Relaxed structures from a DFT study of TaBr5 adsorbed on Si-terminated TaSi2(10-12) precovered with 3.9 N(CH3)2 per nm²

They can include metastable forms and reference structures, such as a clean host or a free molecule. Learned potentials proposed many of the starting structures, and made any amorphous part.

A slab (Br5C12H36N6Si60Ta28, net moment 0.4 μB), relaxed in rev-vdW-DF2 with the first 45 atoms held:
147
Lattice="14.3049 0 0 -4.6427 10.6756 0 0 0 30" pbc="T T F"
Si 10.787 1.638 6
Si 6.519 2.264 6.038
Si -0.298 5.197 6
Si 9.74 5.822 6.038
Si 2.923 8.755 6
Si -1.344 9.381 6.038
Si 13.721 0.529 6.488
Si 2.636 4.087 6.488
Si 5.857 7.646 6.488
Ta 8.317 0.564 6.88
Si 4.068 1.101 6.86
Ta 11.538 4.123 6.88
Si 7.289 4.66 6.86
Ta 0.454 7.681 6.88
Si 10.509 8.218 6.86
Ta 0.257 3.004 7.31
Ta 3.478 6.563 7.31
Ta 6.698 10.121 7.31
Ta 1.67 0.107 7.74
Ta 4.891 3.665 7.74
Ta 8.112 7.224 7.74
Si 9.069 3.049 7.759
Si -2.015 6.607 7.759
Si 1.205 10.166 7.759
Si 12.182 1.921 8.132
Si 1.098 5.48 8.132
Si 4.319 9.038 8.132
Si 6.761 2.045 8.581
Si 2.493 2.671 8.62
Si 9.981 5.604 8.581
Si 5.714 6.229 8.62
Si -1.103 9.162 8.581
Si 8.935 9.788 8.62
Si 9.695 0.936 9.069
Si -1.389 4.494 9.069
Si 1.831 8.053 9.069
Si 0.042 1.508 9.442
Si 3.263 5.067 9.442
Si 6.483 8.625 9.442
Ta 4.291 0.971 9.461
Ta 7.512 4.53 9.461
Ta 10.733 8.088 9.461
Ta 10.536 3.411 9.891
Ta -0.548 6.97 9.891
Ta 2.672 10.528 9.891
Ta 11.947 0.526 10.293
Si 5.035 3.441 10.289
Ta 0.861 4.084 10.293
Si 8.273 7.019 10.3
Ta 4.082 7.635 10.286
Si -2.816 10.556 10.299
Si 8.186 2.31 10.703
Si 11.401 5.865 10.719
Si 0.311 9.425 10.719
Si 4.9 10.18 11.13
Si 2.681 2.474 11.232
Si 12.767 3.076 11.19
Si 1.695 6.63 11.191
Si 9.14 9.597 11.207
Si 5.894 6.067 11.301
Si 5.657 1.356 11.721
Si 8.926 4.908 11.735
Si -2.176 8.476 11.733
Ta 0.292 1.408 12
Ta 3.52 4.964 11.996
Ta 6.752 8.557 11.966
Si 10.352 1.908 12.193
Si -0.742 5.465 12.204
Si 2.493 9.028 12.197
Ta 6.51 3.807 12.329
Ta 3.294 0.259 12.369
Ta 9.751 7.382 12.354
Si 12.19 0.37 12.9
Ta 7.898 0.865 12.862
Si 1.073 3.889 12.894
Ta 11.165 4.369 12.895
Si 4.304 7.432 12.926
Ta 0.084 7.939 12.877
Si 4.116 2.7 13.17
Si -3.776 9.798 13.165
Si 7.353 6.342 13.289
Si 5.093 9.863 13.515
Si 8.724 3.253 13.569
Si -2.336 6.797 13.576
Si 0.895 10.318 13.595
Si 12.999 2.654 13.85
Si 1.832 6.105 13.841
N 6.674 0.427 14.833
N -1.239 7.587 14.821
N 9.888 3.83 14.871
H -1.978 9.591 14.914
N 6.965 6.455 14.99
H 10.451 1.777 15.136
H 5.701 2.305 15.067
H 13.868 0.202 15.25
H 2.277 3.535 15.249
H 6.157 4.523 15.165
H 9.376 5.87 15.217
H 7.824 8.368 15.212
H 2.909 9.198 15.187
H -0.482 5.666 15.323
N -0.926 2.24 15.512
N 2.259 5.637 15.486
C -1.675 8.776 15.582
C 6.178 1.532 15.68
C 10.176 2.653 15.736
C 6.153 5.488 15.697
C 7.147 7.683 15.744
C 2.621 10.095 15.747
C 9.631 4.969 15.779
H 5.101 5.824 15.766
C -0.835 6.574 15.821
H 6.181 8.21 15.904
C -0.297 1.016 15.975
C 2.604 4.309 15.959
H 0.793 1.14 16.139
H 3.693 4.183 16.119
H 7.026 1.985 16.22
H -1.56 4.111 16.232
H 2.015 7.602 16.18
H -2.522 8.529 16.246
H -0.83 9.137 16.194
H 3.52 10.517 16.228
H 9.282 2.408 16.339
H 5.443 1.157 16.417
H 10.993 2.892 16.424
H 10.542 5.163 16.368
H 8.813 4.732 16.484
H -1.69 6.327 16.476
C 2.438 6.648 16.514
H -0.032 6.977 16.451
H 1.89 9.823 16.53
C -0.963 3.251 16.556
H 6.531 5.33 16.726
H 7.577 7.461 16.739
H 0.048 3.614 16.82
H 3.507 6.815 16.758
H 13.561 0.701 16.936
H 2.107 4.114 16.928
H 12.895 2.841 17.482
H 1.93 6.354 17.451
Br 10.161 7.612 18.495
Br -2.575 10.638 18.977
Br 0.315 8.785 19.05
Br -1.402 5.859 19.612
Ta -2.046 8.283 19.649
Br -2.399 8.509 22.011

A slab (Br5C12H36N6Si60Ta28, net moment 0.4 μB), relaxed in rev-vdW-DF2 with the first 45 atoms held:
147
Lattice="14.3049 0 0 -4.6427 10.6756 0 0 0 30" pbc="T T F"
Si 10.787 1.638 6
Si 6.519 2.264 6.038
Si -0.298 5.197 6
Si 9.74 5.822 6.038
Si 2.923 8.755 6
Si -1.344 9.381 6.038
Si 13.721 0.529 6.488
Si 2.636 4.087 6.488
Si 5.857 7.646 6.488
Ta 8.317 0.564 6.88
Si 4.068 1.101 6.86
Ta 11.538 4.123 6.88
Si 7.289 4.66 6.86
Ta 0.454 7.681 6.88
Si 10.509 8.218 6.86
Ta 0.257 3.004 7.31
Ta 3.478 6.563 7.31
Ta 6.698 10.121 7.31
Ta 1.67 0.107 7.74
Ta 4.891 3.665 7.74
Ta 8.112 7.224 7.74
Si 9.069 3.049 7.759
Si -2.015 6.607 7.759
Si 1.205 10.166 7.759
Si 12.182 1.921 8.132
Si 1.098 5.48 8.132
Si 4.319 9.038 8.132
Si 6.761 2.045 8.581
Si 2.493 2.671 8.62
Si 9.981 5.604 8.581
Si 5.714 6.229 8.62
Si -1.103 9.162 8.581
Si 8.935 9.788 8.62
Si 9.695 0.936 9.069
Si -1.389 4.494 9.069
Si 1.831 8.053 9.069
Si 0.042 1.508 9.442
Si 3.263 5.067 9.442
Si 6.483 8.625 9.442
Ta 4.291 0.971 9.461
Ta 7.512 4.53 9.461
Ta 10.733 8.088 9.461
Ta 10.536 3.411 9.891
Ta -0.548 6.97 9.891
Ta 2.672 10.528 9.891
Ta 11.949 0.525 10.297
Si 5.035 3.439 10.286
Ta 0.862 4.083 10.288
Si 8.274 7.021 10.298
Ta 4.082 7.638 10.286
Si -2.816 10.555 10.3
Si 8.189 2.309 10.7
Si 11.403 5.865 10.716
Si 0.312 9.424 10.721
Si 4.901 10.179 11.13
Si 2.678 2.468 11.231
Si 12.763 3.074 11.192
Si 1.697 6.637 11.19
Si 9.139 9.596 11.212
Si 5.887 6.062 11.293
Si 5.653 1.351 11.721
Si 8.925 4.906 11.728
Si -2.18 8.477 11.741
Ta 0.288 1.411 12.009
Ta 3.516 4.962 11.997
Ta 6.748 8.554 11.963
Si 10.367 1.909 12.2
Si -0.739 5.473 12.201
Si 2.496 9.03 12.201
Ta 6.511 3.801 12.316
Ta 3.293 0.255 12.37
Ta 9.752 7.376 12.354
Si 12.218 0.404 12.924
Ta 7.898 0.868 12.859
Si 1.098 3.925 12.873
Ta 11.17 4.381 12.897
Si 4.317 7.45 12.924
Ta 0.082 7.942 12.884
Si 4.112 2.695 13.17
Si -3.789 9.789 13.177
Si 7.355 6.327 13.258
Si 5.146 9.92 13.518
Si 8.73 3.251 13.552
Si -2.332 6.798 13.587
Si 0.896 10.317 13.599
Si 1.869 6.16 13.841
Si -1.137 2.877 13.878
N 6.68 0.433 14.826
N 9.887 3.842 14.855
N -1.238 7.566 14.853
H 0.941 1.218 15.04
N 6.955 6.37 14.951
H -2.003 9.554 14.983
H 10.515 1.805 15.079
H 5.681 2.296 15.068
H 6.206 4.412 15.076
H 2.296 3.586 15.22
H 9.342 5.867 15.229
H 7.723 8.318 15.207
H 2.95 9.221 15.176
H -0.495 5.627 15.318
N -0.616 2.56 15.526
N 2.284 5.682 15.486
C 6.161 5.367 15.624
C -1.678 8.738 15.638
C 6.184 1.535 15.675
C 10.181 2.65 15.695
H 5.097 5.668 15.676
C 7.093 7.584 15.732
C 2.648 10.112 15.738
C 9.609 4.962 15.779
C -0.812 6.543 15.83
C 0.308 1.496 15.894
H 6.104 8.055 15.918
C 2.556 4.343 15.973
H -0.224 0.588 16.239
H 7.034 2.004 16.2
H 3.62 4.2 16.247
H 2.096 7.652 16.186
H -0.826 9.101 16.241
H 3.538 10.547 16.221
H 9.279 2.347 16.257
H -2.508 8.468 16.317
H 5.47 1.153 16.428
H 10.958 2.895 16.424
H -1.767 4.093 16.387
H 10.518 5.163 16.371
H 0.024 6.929 16.427
H 8.794 4.702 16.478
H -1.647 6.309 16.516
C 2.511 6.69 16.508
H 1.926 9.827 16.525
H 0.968 1.833 16.714
C -1.05 3.32 16.683
H 6.522 5.202 16.657
H 3.588 6.837 16.725
H 7.553 7.362 16.713
H 1.955 4.143 16.881
H -0.19 3.823 17.166
H 12.789 2.669 17.448
H 2.027 6.403 17.461
Br 6.533 10.625 17.483
Br 5.675 6.775 19.338
Br 3.743 9.67 19.327
Br 8.652 8.613 19.353
Ta 6.205 9.171 19.448
Br 6.407 10.179 21.642

A slab (Br5C12H36N6Si60Ta28), relaxed in rev-vdW-DF2 with the first 45 atoms held:
147
Lattice="14.3049 0 0 -4.6427 10.6756 0 0 0 30" pbc="T T F"
Si 10.787 1.638 6
Si 6.519 2.264 6.038
Si -0.298 5.197 6
Si 9.74 5.822 6.038
Si 2.923 8.755 6
Si -1.344 9.381 6.038
Si 13.721 0.529 6.488
Si 2.636 4.087 6.488
Si 5.857 7.646 6.488
Ta 8.317 0.564 6.88
Si 4.068 1.101 6.86
Ta 11.538 4.123 6.88
Si 7.289 4.66 6.86
Ta 0.454 7.681 6.88
Si 10.509 8.218 6.86
Ta 0.257 3.004 7.31
Ta 3.478 6.563 7.31
Ta 6.698 10.121 7.31
Ta 1.67 0.107 7.74
Ta 4.891 3.665 7.74
Ta 8.112 7.224 7.74
Si 9.069 3.049 7.759
Si -2.015 6.607 7.759
Si 1.205 10.166 7.759
Si 12.182 1.921 8.132
Si 1.098 5.48 8.132
Si 4.319 9.038 8.132
Si 6.761 2.045 8.581
Si 2.493 2.671 8.62
Si 9.981 5.604 8.581
Si 5.714 6.229 8.62
Si -1.103 9.162 8.581
Si 8.935 9.788 8.62
Si 9.695 0.936 9.069
Si -1.389 4.494 9.069
Si 1.831 8.053 9.069
Si 0.042 1.508 9.442
Si 3.263 5.067 9.442
Si 6.483 8.625 9.442
Ta 4.291 0.971 9.461
Ta 7.512 4.53 9.461
Ta 10.733 8.088 9.461
Ta 10.536 3.411 9.891
Ta -0.548 6.97 9.891
Ta 2.672 10.528 9.891
Ta 0.858 4.055 10.242
Ta 11.947 0.536 10.29
Si 5.075 3.453 10.348
Si 8.26 7.002 10.303
Ta 4.092 7.63 10.325
Si -2.8 10.545 10.328
Si 8.187 2.308 10.713
Si 11.419 5.885 10.722
Si 0.321 9.415 10.726
Si 2.664 2.411 11.187
Si 12.783 3.108 11.167
Si 1.64 6.57 11.18
Si 9.116 9.568 11.185
Si 4.897 10.148 11.216
Si 5.867 6.013 11.262
Si 5.698 1.332 11.665
Si 8.948 4.886 11.686
Si -2.174 8.462 11.788
Ta 3.472 4.942 11.929
Ta 0.253 1.403 12.007
Ta 6.745 8.531 12.028
Si 2.599 9.119 12.135
Si 10.398 1.921 12.159
Si -0.713 5.469 12.237
Ta 9.775 7.354 12.352
Ta 3.298 0.224 12.489
Ta 6.479 3.796 12.581
Si 1.148 3.935 12.808
Si 12.24 0.486 12.873
Ta 7.96 0.916 12.922
Ta 11.194 4.422 12.875
Ta 0.131 7.953 12.852
Si 7.434 6.321 13.076
Si 3.921 2.864 13.237
Si -3.849 9.808 13.16
Si 3.012 7.095 13.3
Si 8.881 3.257 13.502
Si 1.002 10.276 13.485
Si -2.329 6.858 13.826
Si -1.02 3.072 13.859
Si 5.558 10.237 13.884
Si 5.234 7.57 14.039
N 1.585 7.262 14.56
N 9.958 3.865 14.831
H 1.923 5.181 14.914
Ta 5.253 1.549 15.008
H 0.224 5.667 15.021
H 10.7 1.891 15.099
H 9.11 5.773 15.145
H 2.5 9.097 15.141
C 1.25 5.982 15.243
H 8.134 10.42 15.219
Br -1.511 10.562 15.205
H 0.536 1.074 15.288
Br 6.402 3.932 15.29
H 9.722 7.826 15.32
Br 7.696 0.976 15.545
N -0.557 2.857 15.547
N -2.523 7.392 15.515
H 7.608 7.694 15.621
C 1.887 8.302 15.586
N 6.067 10.115 15.592
C 10.455 2.776 15.696
Br 3.217 3.198 15.682
C 9.584 4.971 15.72
N 5.6 7.054 15.664
H 3.737 6.138 16.022
C 10.538 7.927 16.047
H 0.971 8.754 15.993
C 7.402 10.461 16.04
C 0.224 1.759 16.088
H -0.533 7.132 16.148
H 11.348 3.114 16.221
H -1.47 4.656 16.167
H 10.495 5.365 16.192
H 1.365 6.088 16.333
C 6.911 7.166 16.282
H -3.672 9.006 16.279
H 9.689 2.511 16.442
H 2.459 7.867 16.419
H 12.066 0.805 16.466
H 8.893 4.615 16.503
H 7.317 6.168 16.515
C -1.502 7.429 16.547
H 4.248 9.458 16.459
H 1.127 2.127 16.596
C -0.861 3.835 16.575
C 4.629 6.461 16.568
C 5.208 9.895 16.746
H -0.355 1.19 16.838
H 7.747 9.767 16.827
H 0.071 4.262 16.991
H 10.263 7.408 16.987
H -1.398 8.442 16.979
H 5.049 5.563 17.052
H 6.851 7.712 17.239
H 9.66 0.157 17.304
H -1.403 3.377 17.428
H -1.762 6.744 17.379
H 4.338 7.168 17.37
H 5.695 9.207 17.455
Br 5.194 1.228 17.6

A slab (Br5C12H36N6Si60Ta28, net moment 0.4 μB), relaxed in rev-vdW-DF2 with the first 45 atoms held:
147
Lattice="14.3049 0 0 -4.6427 10.6756 0 0 0 30" pbc="T T F"
Si 10.787 1.638 6
Si 6.519 2.264 6.038
Si -0.298 5.197 6
Si 9.74 5.822 6.038
Si 2.923 8.755 6
Si -1.344 9.381 6.038
Si 13.721 0.529 6.488
Si 2.636 4.087 6.488
Si 5.857 7.646 6.488
Ta 8.317 0.564 6.88
Si 4.068 1.101 6.86
Ta 11.538 4.123 6.88
Si 7.289 4.66 6.86
Ta 0.454 7.681 6.88
Si 10.509 8.218 6.86
Ta 0.257 3.004 7.31
Ta 3.478 6.563 7.31
Ta 6.698 10.121 7.31
Ta 1.67 0.107 7.74
Ta 4.891 3.665 7.74
Ta 8.112 7.224 7.74
Si 9.069 3.049 7.759
Si -2.015 6.607 7.759
Si 1.205 10.166 7.759
Si 12.182 1.921 8.132
Si 1.098 5.48 8.132
Si 4.319 9.038 8.132
Si 6.761 2.045 8.581
Si 2.493 2.671 8.62
Si 9.981 5.604 8.581
Si 5.714 6.229 8.62
Si -1.103 9.162 8.581
Si 8.935 9.788 8.62
Si 9.695 0.936 9.069
Si -1.389 4.494 9.069
Si 1.831 8.053 9.069
Si 0.042 1.508 9.442
Si 3.263 5.067 9.442
Si 6.483 8.625 9.442
Ta 4.291 0.971 9.461
Ta 7.512 4.53 9.461
Ta 10.733 8.088 9.461
Ta 10.536 3.411 9.891
Ta -0.548 6.97 9.891
Ta 2.672 10.528 9.891
Ta 11.946 0.522 10.283
Si 5.035 3.44 10.292
Ta 0.862 4.083 10.298
Si 8.273 7.018 10.298
Ta 4.08 7.633 10.286
Si -2.817 10.559 10.302
Si 8.185 2.31 10.702
Si 11.401 5.867 10.713
Si 0.309 9.426 10.723
Si 4.898 10.172 11.128
Si 2.685 2.475 11.238
Si 12.774 3.074 11.185
Si 1.693 6.631 11.191
Si 9.147 9.6 11.208
Si 5.892 6.065 11.303
Si 5.657 1.355 11.726
Si 8.924 4.908 11.737
Si -2.186 8.489 11.743
Ta 0.299 1.401 11.998
Ta 3.519 4.966 11.999
Ta 6.751 8.557 11.963
Si 10.343 1.914 12.18
Si -0.741 5.462 12.196
Si 2.487 9.03 12.202
Ta 6.512 3.807 12.334
Ta 9.746 7.382 12.349
Ta 3.297 0.26 12.377
Si 12.179 0.362 12.87
Ta 7.905 0.864 12.861
Si 1.066 3.884 12.91
Ta 11.164 4.367 12.878
Si 4.301 7.437 12.925
Ta 0.078 7.938 12.882
Si 4.117 2.699 13.18
Si -3.803 9.804 13.199
Si 7.359 6.338 13.288
Si 5.106 9.868 13.514
Si 8.732 3.25 13.584
Si -2.343 6.788 13.553
Si 0.897 10.322 13.615
Si 12.957 2.574 13.819
Si 1.829 6.123 13.836
N 6.703 0.441 14.829
N -1.265 7.534 14.829
N 9.923 3.856 14.86
H -1.968 9.546 14.941
N 7 6.48 14.993
H 10.483 1.807 15.137
H 5.748 2.33 15.062
H 5.999 4.639 15.159
H 9.386 5.889 15.193
H 7.989 8.329 15.185
H 2.929 9.21 15.198
H 8.409 10.669 15.22
H 2.414 3.614 15.291
H -0.588 5.584 15.284
N -0.888 2.06 15.444
N 2.249 5.711 15.496
C -1.689 8.717 15.601
C 6.252 1.57 15.67
C 10.297 2.712 15.731
C 6.155 5.567 15.73
C 7.299 7.685 15.748
C 2.655 10.117 15.75
C 9.656 4.997 15.761
C -0.902 6.489 15.811
H -0.05 3.922 15.943
H 5.161 6.016 15.917
C 13.228 0.74 16.011
C 2.679 4.417 15.994
H 6.378 8.268 15.965
H 7.131 2.035 16.15
H 3.771 4.367 16.168
H 1.863 7.664 16.157
H -0.846 9.047 16.23
H 3.564 10.54 16.209
H 11.203 2.966 16.296
H 10.573 5.205 16.338
H -2.547 8.472 16.255
H 9.48 2.503 16.447
C -0.442 3.024 16.434
H 5.558 1.217 16.452
H 8.847 4.752 16.473
H -1.77 6.252 16.454
H -0.089 6.846 16.455
C 2.376 6.756 16.496
H 1.935 9.863 16.548
H -0.183 0.432 16.581
H 12.362 0.706 16.706
H 6.6 5.313 16.713
H 3.435 7.019 16.701
H 7.768 7.426 16.718
H 0.368 2.587 17.042
H 2.183 4.203 16.957
H -1.246 3.33 17.137
Br 2.827 1.062 17.425
H 1.926 6.439 17.455
Br 0.149 9.311 19.009
Br -3.151 8.134 19.273
Ta -2.117 10.352 19.438
Br 0.268 0.706 19.77
Br 3.284 0.496 21.597

A slab (Br5C12H36N6Si60Ta28), relaxed in rev-vdW-DF2 with the first 45 atoms held:
147
Lattice="14.3049 0 0 -4.6427 10.6756 0 0 0 30" pbc="T T F"
Si 10.787 1.638 6
Si 6.519 2.264 6.038
Si -0.298 5.197 6
Si 9.74 5.822 6.038
Si 2.923 8.755 6
Si -1.344 9.381 6.038
Si 13.721 0.529 6.488
Si 2.636 4.087 6.488
Si 5.857 7.646 6.488
Ta 8.317 0.564 6.88
Si 4.068 1.101 6.86
Ta 11.538 4.123 6.88
Si 7.289 4.66 6.86
Ta 0.454 7.681 6.88
Si 10.509 8.218 6.86
Ta 0.257 3.004 7.31
Ta 3.478 6.563 7.31
Ta 6.698 10.121 7.31
Ta 1.67 0.107 7.74
Ta 4.891 3.665 7.74
Ta 8.112 7.224 7.74
Si 9.069 3.049 7.759
Si -2.015 6.607 7.759
Si 1.205 10.166 7.759
Si 12.182 1.921 8.132
Si 1.098 5.48 8.132
Si 4.319 9.038 8.132
Si 6.761 2.045 8.581
Si 2.493 2.671 8.62
Si 9.981 5.604 8.581
Si 5.714 6.229 8.62
Si -1.103 9.162 8.581
Si 8.935 9.788 8.62
Si 9.695 0.936 9.069
Si -1.389 4.494 9.069
Si 1.831 8.053 9.069
Si 0.042 1.508 9.442
Si 3.263 5.067 9.442
Si 6.483 8.625 9.442
Ta 4.291 0.971 9.461
Ta 7.512 4.53 9.461
Ta 10.733 8.088 9.461
Ta 10.536 3.411 9.891
Ta -0.548 6.97 9.891
Ta 2.672 10.528 9.891
Ta 11.942 0.528 10.267
Ta 0.882 4.085 10.292
Si 8.25 7.013 10.316
Ta 4.099 7.611 10.273
Si -2.801 10.558 10.33
Si 5.074 3.444 10.355
Si 8.176 2.309 10.715
Si 11.383 5.877 10.714
Si 0.308 9.436 10.678
Si 1.693 6.625 11.109
Si 2.646 2.414 11.235
Si 12.791 3.096 11.158
Si 9.126 9.584 11.182
Si 4.897 10.188 11.162
Si 5.931 6.003 11.406
Si 5.722 1.266 11.675
Si 8.87 4.917 11.791
Si -2.234 8.484 11.77
Ta 0.264 1.404 12.024
Ta 3.492 4.99 11.966
Ta 6.725 8.55 11.961
Si 10.397 1.887 12.141
Si 2.538 8.998 12.122
Si -0.771 5.47 12.278
Ta 9.735 7.366 12.37
Ta 3.324 0.198 12.482
Ta 6.512 3.686 12.571
Ta 0.072 7.94 12.707
Si 12.237 0.47 12.845
Ta 11.19 4.374 12.848
Ta 7.971 0.833 12.912
Si 1.135 4.047 12.895
Si 4.339 7.561 12.876
Si 4.051 2.823 13.163
Si -3.876 9.804 13.196
Si 7.394 6.495 13.381
Si 8.899 3.184 13.498
Si 1.014 10.086 13.593
Si 2.078 6.518 13.719
Si -2.373 6.814 13.712
Si 5.552 10.116 13.827
Si -0.994 3.081 13.884
N 10 3.773 14.815
H 4.9 5.807 14.888
Ta 5.336 1.45 14.961
N 6.842 6.643 15.049
H 8.251 9.939 15.025
H 10.531 1.732 15.062
H 9.358 5.751 15.117
Br -1.524 10.611 15.174
H 0.665 1.211 15.332
Br 6.582 3.751 15.282
H 2.922 8.649 15.264
N -2.125 7.331 15.375
H 4.97 7.519 15.393
Br 7.743 0.762 15.537
Br 3.355 3.186 15.478
C 5.47 6.532 15.482
H -0.121 6.713 15.462
N 2.245 6.66 15.472
N 6.164 9.967 15.501
N -0.563 2.901 15.588
H 8.579 7.662 15.635
H 10.302 8.238 15.65
C 10.424 2.641 15.662
C 9.705 4.899 15.705
H 12.314 0.769 15.795
C 7.549 10.35 15.771
C 2.506 7.976 16.028
C 0.283 1.855 16.134
H 11.377 2.865 16.135
H 1.435 4.827 16.09
C -0.871 7.211 16.09
C 7.678 7.226 16.078
H -1.629 4.611 16.197
H 10.626 5.191 16.228
C -3.143 7.903 16.239
H 9.667 2.466 16.445
H -0.49 8.206 16.386
H 1.598 8.455 16.442
H 8.947 4.612 16.453
C 1.911 5.717 16.515
H 5.417 6.217 16.541
C -1.02 3.805 16.628
H 7.132 8.021 16.594
H 4.42 9.523 16.623
H 1.144 2.281 16.676
H 7.975 6.478 16.837
H -2.743 8.783 16.773
C 5.432 9.902 16.761
H 7.863 9.958 16.753
H -0.273 1.226 16.856
H 3.237 7.888 16.852
H -1.009 6.624 17.017
H 10.832 7.176 17.008
H 2.808 5.403 17.085
H -0.163 4.258 17.153
H 1.211 6.172 17.239
H 10.015 0.213 17.261
H 12.695 3.278 17.406
H 5.946 9.223 17.467
Br 5.211 1.217 17.56

A slab (Br5C12H36N6Si60Ta28), relaxed in rev-vdW-DF2 with the first 45 atoms held:
147
Lattice="14.3049 0 0 -4.6427 10.6756 0 0 0 30" pbc="T T F"
Si 10.787 1.638 6
Si 6.519 2.264 6.038
Si -0.298 5.197 6
Si 9.74 5.822 6.038
Si 2.923 8.755 6
Si -1.344 9.381 6.038
Si 13.721 0.529 6.488
Si 2.636 4.087 6.488
Si 5.857 7.646 6.488
Ta 8.317 0.564 6.88
Si 4.068 1.101 6.86
Ta 11.538 4.123 6.88
Si 7.289 4.66 6.86
Ta 0.454 7.681 6.88
Si 10.509 8.218 6.86
Ta 0.257 3.004 7.31
Ta 3.478 6.563 7.31
Ta 6.698 10.121 7.31
Ta 1.67 0.107 7.74
Ta 4.891 3.665 7.74
Ta 8.112 7.224 7.74
Si 9.069 3.049 7.759
Si -2.015 6.607 7.759
Si 1.205 10.166 7.759
Si 12.182 1.921 8.132
Si 1.098 5.48 8.132
Si 4.319 9.038 8.132
Si 6.761 2.045 8.581
Si 2.493 2.671 8.62
Si 9.981 5.604 8.581
Si 5.714 6.229 8.62
Si -1.103 9.162 8.581
Si 8.935 9.788 8.62
Si 9.695 0.936 9.069
Si -1.389 4.494 9.069
Si 1.831 8.053 9.069
Si 0.042 1.508 9.442
Si 3.263 5.067 9.442
Si 6.483 8.625 9.442
Ta 4.291 0.971 9.461
Ta 7.512 4.53 9.461
Ta 10.733 8.088 9.461
Ta 10.536 3.411 9.891
Ta -0.548 6.97 9.891
Ta 2.672 10.528 9.891
Ta 11.946 0.524 10.318
Si 5.041 3.452 10.284
Ta 0.866 4.083 10.296
Si 8.269 7.035 10.297
Ta 4.084 7.634 10.285
Si -2.819 10.578 10.296
Si 8.18 2.299 10.693
Si 11.387 5.863 10.668
Si 0.331 9.421 10.716
Si 12.778 3.051 11.106
Si 4.922 10.181 11.132
Si 1.701 6.643 11.155
Si 2.667 2.491 11.31
Si 5.908 6.067 11.319
Si 9.125 9.632 11.356
Si 8.916 4.954 11.687
Si -2.162 8.485 11.713
Si 5.685 1.33 11.849
Ta 0.292 1.419 11.97
Ta 3.541 4.997 11.97
Ta 6.749 8.522 12.015
Si 10.366 1.885 12.091
Si -0.787 5.493 12.073
Si 2.443 9.098 12.246
Ta 3.339 0.216 12.311
Ta 6.531 3.795 12.293
Ta 9.748 7.37 12.331
Ta 11.182 4.433 12.832
Ta 8.007 0.882 12.868
Si 1.128 4.278 12.93
Si 4.244 7.519 12.886
Ta 0.094 7.884 12.85
Si 12.173 0.466 13.012
Si 4.163 2.781 13.211
Si -3.618 9.936 13.32
Si 7.372 6.244 13.405
Si 8.717 3.356 13.511
Si -2.314 6.806 13.491
Si -1.05 2.99 13.579
Si 5.19 9.853 13.622
Si 0.81 10.233 13.819
Si 2.193 6.49 13.965
H 1.645 2.125 14.718
N -1.126 7.282 14.781
H 9.04 8.237 14.806
Ta 10.392 2.096 14.942
N 3.679 2.605 14.909
H -0.413 5.274 14.982
N -3.89 9.789 15.036
H 1.958 3.814 15.148
N 7.255 6.055 15.159
H 4.786 6.821 15.162
H -1.586 9.28 15.249
C 2.307 2.775 15.308
H 2.768 8.966 15.324
H 7.239 3.949 15.378
Br 10.727 4.712 15.439
Br 7.9 1.349 15.456
H 7.11 8.118 15.477
N 2.842 6.105 15.597
C -0.626 6.159 15.592
C 9.498 8.845 15.603
N 1.04 10.145 15.567
H 2.217 0.463 15.689
H 5.625 2.782 15.686
H 4.672 4.29 15.729
C 4.624 3.198 15.848
C -1.42 8.335 15.757
Br 13.035 2.337 15.911
C 7.322 4.858 15.98
C 4.105 6.69 16.015
C 7.196 7.195 16.049
Br 5.899 10.233 15.961
H 0.284 6.518 16.07
C 2.054 9.259 16.107
H 8.694 9.372 16.147
C -3.304 10.616 16.071
H 4.154 0.763 16.18
H 9.996 8.156 16.316
H 2.184 2.544 16.38
H -1.351 5.883 16.375
H -2.291 8.052 16.37
H -0.555 8.428 16.421
H 0.614 0.669 16.466
H 8.273 4.812 16.538
H 3.986 7.667 16.52
H 1.597 8.34 16.523
C 4.956 0.157 16.613
H 1.307 4.977 16.582
H 6.506 4.864 16.724
H 4.601 6.017 16.734
H 6.329 7.128 16.725
H 8.087 7.226 16.699
C 2.187 5.586 16.797
H 4.328 2.965 16.885
H 2.622 9.753 16.914
H -2.979 9.987 16.919
H 5.631 0.818 17.19
H 2.899 4.945 17.346
H -0.125 10.119 17.337
H 1.892 6.399 17.494
Br 10.109 2.389 17.617
